First-principles data

hybrid DFT (HSE06) run on zinc blende SiGe, B_Ge–F_i pair, ordered mixed crystal (remark: B_Ge–F_i(0) can rearrange into a lower defect; B_Ge–F_i can rearrange into a lower defect; F_i(+1) can rearrange into a lower defect; F_i can rearrange into a lower defect) finished: E_bind (positive means attraction) for EF at the VBM = 0.66 eV
hybrid DFT (HSE06) run on gallium arsenide, Ga_As–Va_As pair (remark: Ga_As–v_As(-3) can rearrange into a lower defect; Ga_As–v_As can rearrange into a lower defect; v_As can rearrange into a lower defect) finished: E_bind (positive means attraction) for Ga_As (q = -2) + Va_As (q = -1) → (Ga_As–Va_As) (q = -3) = 0.08 eV
hybrid DFT (HSE06) run on c-boron nitride, C_B–C_B pair finished: E_bind (positive means attraction) for C_B (q = +1) + C_B (q = +1) → (C_B–C_B) (q = +2) = -0.81 eV, E_bind (positive means attraction) for C_B (q = 0) + C_B (q = +1) → (C_B–C_B) (q = +1) = 0.53 eV, E_bind (positive means attraction) for C_B (q = -1) + C_B (q = +1) → (C_B–C_B) (q = 0) = 1.53 eV
hybrid DFT (HSE06) run on hexagonal lanthana, F_O–Zr_La pair finished: E_bind (positive means attraction) for Fermi level at the host's own trapped hole's level = 0.05 eV, E_bind (positive means attraction) for EF at midgap = 0.05 eV